Simulation summary

Calculations on Sr$_{2}$CuPdO$_{4}$ in P2$_{1}$/m, #11 with r2SCAN meta-GGA yield a calculated smallest direct band-gap energy E$_{g}$,dir of 0.93 eV.
With r²SCAN+rVV10, we obtain for Li$_{2}$CuSb in F-43m, #216 a volumetric mass density of 5.36 g cm⁻³, a signed distance to the hull of all other phases (positive above) of 32 meV per atom and an E$_{coh}$ per atom of 3.01 eV per atom.
With r2SCAN meta-GGA, we obtain for GdTiO3Cl in C2/m (remark: the magnetic order is undecided) a maximum on-site magnetic moment of 6.82 μB, a magnetic polarization J of 0.00 T and a ferromagnetic stabilization energy relative to the lowest competing magnetic order of 0.0 meV per magnetic atom.
Calculations on Mn3CuAl4 in I4/mmm with r2SCAN meta-GGA yield a mean atomic volume of 13.6 Å3/atom.